Computed values

formula & space group & case & method & calculated Eg [eV] \\
\hline
scandium chromium germanide ScCr6Ge6 & P6/mmm & (10-11) slab, 11.5 Å thick & r²SCAN & 0.00 \\
Ta2W2VC5 & I4/mmm & (110) surface, 6.5 Å film & HSE & 0.00 \\
potassium cadmium oxide K2CdO2 & Pbcn & - & r²SCAN-L & 1.55 \\
Mg3S2Se & Cc & - & r²SCAN & 3.74 \\
intermetallic AuAg4 (1 1 0) surface & I4/mmm & 8.1 Å thick & GGA-PBEsol & 0.00 \\
intermetallic BaCu2Al (0 1 0) surface & Pmmn & 10.4 Å thick & GGA-PBEsol & 0.00 \\
barium palladium oxide BaPdO3 & C2/m & (1 0 0) slab, 9.7 Å thick & HISS+SOC & 4.14 \\
Mg2Hg2Se3S & Pm & - & HSE & 1.51 \\